First-principles data

C30H22Co2N4O10 (P-1) / r²SCAN+rVV10 / electron effective mass along a direction 2° from [101] 0.80 m_0 / electron effective mass along a direction 11° from [10−1] 4.8 m_0 / me* (⊥ ac) 45 m_0
C26H28N6 (P-1) / r²SCAN+rVV10 / effective electron mass along a direction 11° from [010] 2.3 m_0 / electron effective mass m* along a direction tilted 12° from the reciprocal axis a* 5.9 m_0 / me* (⊥ ab) 37 m_0
Ti2Ca3O7 (#60) / DFT (r2SCAN) / electron m* (∥ c) 0.62 m_0 / conduction-band effective mass along b 0.89 m_0 / electron m* (∥ a) 26 m_0
CrBa2N3 (#2) / DFT (r2SCAN) / electron effective mass along a direction 15° from [1−1−1] 0.77 m_0 / electron effective mass along a direction 23° from [1−11] 1.2 m_0 / electron effective mass along a direction 22° from [11−1] 1.3 m_0
LiUO2(BO3) (P21/c) / DFT (r2SCAN) / electron m* (∥ c) 10 m_0 / conduction-band effective mass along b 40 m_0
InOBr (Pmmn) / r²SCAN+rVV10 / electron m* (∥ a) 0.25 m_0 / electron m* (∥ c) 0.31 m_0 / conduction-band effective mass along b 0.32 m_0
BaRuF6 (P-1) / DFT (r2SCAN) / electron effective mass at 26° from the a axis 5.2 m_0 / electron effective mass along a direction 11° from [011] 7.6 m_0 / electron effective mass along a direction 9° from [1−11] 9.6 m_0
PaSc2Na2S6 (#12) / DFT (r2SCAN) / electron effective mass along a direction 12° from [10−1] 1.1 m_0 / conduction-band effective mass along b 1.5 m_0 / electron effective mass along a direction 9° from [101] 1.6 m_0
ZnCd4O5 (#160) / DFT (r2SCAN) / electron effective mass in the ab plane 0.071 m_0 / electron m* (∥ c) 0.079 m_0
CdH2Se2O8 (#14) / DFT (r2SCAN) / effective electron mass at 6° to the c direction 0.48 m_0 / electron effective mass m* along a direction tilted 6° from the reciprocal axis a* 0.49 m_0 / conduction-band effective mass along b 0.56 m_0
CrAgGeS3 (#63) / DFT (r2SCAN) / conduction-band effective mass along b 1.2 m_0 / electron m* (∥ c) 1.2 m_0 / electron m* (∥ a) 1.2 m_0
LiNpNSe (R-3m) / DFT (r2SCAN) / electron effective mass in the ab plane 2.4 m_0
Co2P2O7 (#2) / r²SCAN+U / electron effective mass m* along a direction tilted 8° from the reciprocal axis a* 20 m_0 / effective electron mass at 17° to the c direction 26 m_0
SrCaV(PO4)2 (P-1) / r²SCAN+U / electron effective mass along a direction 23° from [1−10] 0.57 m_0 / electron effective mass in a direction tilted 8 degrees from the perpendicular to the ab plane 0.83 m_0 / electron effective mass along a direction 14° from [110] 0.88 m_0
UTlLiBr6 (#163) / r²SCAN+U / electron effective mass in the ab plane 14 m_0 / electron m* (∥ c) 28 m_0
TiAg2Na2S4 (#121) / r²SCAN+rVV10 / electron effective mass in the ab plane 3.5 m_0 / electron m* (∥ c) 8.6 m_0
PaRb3S4 (#65) / r²SCAN+rVV10 / electron m* (∥ c) 2.9 m_0 / electron m* (∥ a) 37 m_0
C20H22N8Pd (#2) / r²SCAN+rVV10 / effective electron mass along a direction 6° from [010] 1.3 m_0 / electron effective mass at 9° from the a axis 8.9 m_0
NbLuN2 (#194) / DFT (r2SCAN) / electron effective mass in the ab plane 0.48 m_0 / electron m* (∥ c) 0.26 m_0
Tl2PbHgCl6 (R3) / r²SCAN+rVV10 / electron effective mass in the ab plane 0.44 m_0 / electron m* (∥ c) 0.54 m_0
Cs3AuSe2 (R-3c) / r²SCAN+rVV10 / electron effective mass in the ab plane 0.66 m_0 / electron m* (∥ c) 0.27 m_0
TiPrCsSe4 (#11) / r²SCAN+rVV10 / conduction-band effective mass along b 0.96 m_0 / electron effective mass at 21° from the a axis 4.3 m_0 / [101]-direction electron mass 6.3 m_0
Cs2MgTiS4 (Fddd) / r²SCAN+rVV10 / electron m* (∥ a) 1.1 m_0 / conduction-band effective mass along b 3.6 m_0 / electron m* (∥ c) 12 m_0
K2Hf(BO3)2 (R-3m) / DFT (r2SCAN) / electron effective mass in the ab plane 0.83 m_0 / electron m* (∥ c) 1.2 m_0
C3H9Br3P2 (#14) / r²SCAN+rVV10 / effective electron mass at 18° to the c direction 1.9 m_0 / electron effective mass m* along a direction tilted 18° from the reciprocal axis a* 2.4 m_0 / conduction-band effective mass along b 3.6 m_0
TiCaO3 (#99) / DFT (r2SCAN) / electron effective mass in the ab plane 0.50 m_0 / electron m* (∥ c) 9.9 m_0
C12H11NO3 (#2) / r²SCAN+rVV10 / electron effective mass along a direction 7° from [1−1−1] 4.0 m_0 / electron effective mass along a direction 6° from [110] 7.3 m_0 / electron effective mass along a direction 10° from [1−11] 12 m_0
GeHF5 (Cc) / r²SCAN+rVV10 / electron effective mass along a direction 15° from [10−1] 0.75 m_0 / conduction-band effective mass along b 0.80 m_0 / electron effective mass along a direction 21° from [101] 0.88 m_0
ferroelectric orthorhombic HfO2 / DFT (r2SCAN) / electron m* (∥ c) 1.4 m_0 / conduction-band effective mass along b 3.1 m_0 / electron m* (∥ a) 3.1 m_0
CoAgS2 (#166) / DFT (r2SCAN) / electron effective mass in the ab plane 0.49 m_0 / electron m* (∥ c) 0.39 m_0
WLiNaS4 (#63) / r²SCAN+rVV10 / electron m* (∥ a) 1.1 m_0 / electron m* (∥ c) 1.3 m_0 / conduction-band effective mass along b 3.5 m_0
InCdYS4 (#74) / DFT (r2SCAN) / conduction-band effective mass along b 0.18 m_0 / electron m* (∥ c) 0.22 m_0 / electron m* (∥ a) 0.22 m_0